DFT results

BeWO9P2(110) [P2/c] was studied in DFT (r2SCAN), where its ionization energy equals 8.84 eV. Within DFT (r2SCAN), SnBa3Te4 [Pmm2] is found to have a volume of 42.0 Å³ per atom. AlNa3As2 [Ibam] was studied in hybrid DFT (HSE06), where its computed band gap equals 1.64 eV. GeSiAs2 [Cm] (carriers: electrons) was studied in HSE06 with spin-orbit coupling where it matters, at 300 K, where its density-of-states mass of the electrons in HSE06 equals 0.82 mₑ. Within r²SCAN+U, with HSE06's ε∞, Be2Cu3B6O14 [P-43m] is found to have a highest vibration at Γ, with the longitudinal shift of 1363 cm⁻¹ and a width of negative permittivity between 770 and 1250 cm⁻¹ of 120 cm⁻¹. Within hybrid DFT (HSE06), InNa3As2 [Ibam] is found to have a computed least direct gap of 1.05 eV. Au5Si3 [Pnc2] was studied in r²SCAN, from the Fermi surface, where its mean plasma frequency equals 3.88 eV. Within r²SCAN+U, VBO4 [P3121] is found to have a density of 2.94 g/cm³. TiN3 [P4/mmm] was studied in DFT (r2SCAN), where its highest vibration at Γ, without the longitudinal shift equals 2165 cm⁻¹, its lowest optical vibration equals 233 cm⁻¹ and its root-mean-square frequency of the vibrations equals 704 cm⁻¹. HfGeO4 (hafnium germanate) [I41/amd] (temperature: 300) was studied in DFT (r2SCAN), where its lattice thermal conductivity in its best direction at 300 K by the Boltzmann equation in r2SCAN equals 14.29 W/(m K), its mean lattice thermal conductivity with one isotope of each element at 300 K by the Boltzmann equation in r2SCAN equals 13.04 W/(m K), its share of the heat-carrying phonons' scattering that is by four-phonon collisions at 300 K by the Boltzmann equation in r2SCAN equals 4.1 %, its free path beyond which half of the heat is carried at 300 K by the Boltzmann equation in r2SCAN equals 49.6 nm, its lattice thermal conductivity along a at 300 K by the Boltzmann equation in r2SCAN equals 12.27 W/(m K) and its lattice thermal conductivity along b at 300 K by the Boltzmann equation in r2SCAN equals 12.27 W/(m K). Within r²SCAN+D4, PtSiS(302) [P213] (remark: may be polar) is found to have a surface energy of 1.73 J/m². Within HSE06 with spin-orbit coupling, Ba8Bi3C6H6Te3I4F15 [P3] is found to have a spin splitting at the conduction edge in HSE06 of 276 meV, a linear coefficient of the conduction edge's spin splitting in HSE06 of 2.87 eV Å, a share of Rashba's pattern in the conduction edge's spins in HSE06 of 100 %, a share of the conduction edge's spins on one axis in HSE06 of 50 %, an overall share of the conduction edge's spins on one axis in HSE06 of 50 % and a valley splitting of the valence edge in HSE06 of 0.000 meV. Ti2CoNdPbSrO9 [Ima2] was studied in r²SCAN+rVV10, where its density equals 7.08 g/cm³ and its energy above competing phases equals 31 meV/atom. Within hybrid DFT (HSE06), TlSbTeO6 [Imma] is found to have a computed least direct gap of 3.57 eV. Within DFT (r2SCAN), UAgS3 [C2/m] is found to have a bulk modulus of 26 GPa. Pt2TiO6 [Pbcn] was studied in r²SCAN+U, where its lattice thermal conductivity along a at 300 K by the Boltzmann equation in r2SCAN+U equals 15.84 W/(m K), its lattice thermal conductivity along b at 300 K by the Boltzmann equation in r2SCAN+U equals 25.43 W/(m K), its lattice thermal conductivity along c at 300 K by the Boltzmann equation in r2SCAN+U equals 31.18 W/(m K), its lattice thermal conductivity in its best direction at 300 K by the Boltzmann equation in r2SCAN+U equals 31.18 W/(m K), its free path beyond which half of the heat is carried at 300 K by the Boltzmann equation in r2SCAN+U equals 127.6 nm and its mean lattice thermal conductivity with one isotope of each element at 300 K by the Boltzmann equation in r2SCAN+U equals 24.42 W/(m K). Within r²SCAN+rVV10, Pa3C(010) [Immm] is found to have a work function of 3.29 eV. NbTiC2 [R-3m] was studied in time-dependent r²SCAN, where its main peak of electron energy loss by TDDFT equals 23.9 eV. Within DFT (r2SCAN), In2Ag [Cmce] (spin-paired calculation) is found to have a computed band gap of 0.00 eV. In experiments on In2Ag (C16, I4/mcm), the band gap is 0 eV (a metal, no gap). Ga4Zn3N6(031) [Pnnm] was studied in DFT (r2SCAN), where its surface energy equals 1.38 J/m². Dy2ZnTiO6 [Pm] was studied in r²SCAN, static, by perturbation theory, where its powder-averaged static d equals 4.24 pm/V and its largest static d for like polarisations equals 6.67 pm/V. Within r²SCAN+U with independent particles and r²SCAN+U's gap, SnWO4 [Pnna] is found to have a spread of the onset of absorption between polarisations of 0.41 eV, an electronic permittivity by independent particles of 6.70, an absorption coefficient at 589 nm of 0.75 per μm and a limiting solar efficiency of a film 30 nm thick of 7.8 %. Within DFT (r2SCAN), NaCaDyZn3O6 [P212121] (remark: 4f levels left out) is found to have a computed least direct gap of 2.53 eV. Within HSE06, on the structure from r²SCAN, of the electrons alone, at long wavelengths, SiO2 [Immm] is found to have a birefringence in HSE06 of 0.057 and a refractive index in HSE06 of 1.305. As measured, SiO2 (quartz) has a refractive index of 1.544 (at 589 nm, single tabulated index). As measured, SiO2 (quartz, P3121) has a size of the birefringence of 0.009 (approximate value). Ca2Pd4Sn3 [Cmce] was studied in r²SCAN, from the optical spectrum, where its plasma energy of the free electrons equals 4.05 eV. Within DFT (r2SCAN), FePd (iron palladium) [I41/amd] is found to have a formation energy of -0.07 eV per atom. Ru2NbTi [Pm-3m] was studied in r²SCAN, harmonic, where its lowest optical phonon at Γ (negative if imaginary) by r2SCAN equals 125 cm⁻¹, its highest phonon at Γ without the LO shift by r2SCAN equals 285 cm⁻¹, its lowest phonon among the waves that double the cell (negative if imaginary) by r2SCAN equals 61 cm⁻¹, its most imaginary phonon (negative, or 0 if there is none) by r2SCAN equals 0 cm⁻¹, its top of the phonon spectrum by r2SCAN equals 288 cm⁻¹ and its mean phonon frequency by r2SCAN equals 175 cm⁻¹. A (01-12) slab of TaC (tantalum monocarbide) [R-3m] was studied in DFT (r2SCAN), where its work function equals 4.07 eV. Measurements on TaC (Fm-3m) find a work function of 3.8 eV. Within r²SCAN+rVV10, Nb3TiAg8Sr3O13 [P4/n] is found to have a least plasma energy over polarisations of 0.01 eV, a ratio of the second-greatest to the greatest of the three principal plasma energies of 1, a share of sunlight that a flat surface absorbs of 52 %, a transmittance of daylight through a film 10 nm thick of 54 %, a plasmonic quality −ε1/ε2 at 633 nm of 0.13 and a reflectance at 633 nm of 51 %. Within DFT (r2SCAN), PbHg3Ti4O12 [Im-3] is found to have a formation energy of -2.21 eV per atom. GaBeBO4 [I212121] was studied in DFT (r2SCAN), where its volume equals 8.2 Å³ per atom. CdTlKSe3 [Cc] (temperature: 300) was studied in r²SCAN+rVV10, where its lattice thermal conductivity along c at 300 K by the Boltzmann equation in r2SCAN equals 0.30 W/(m K).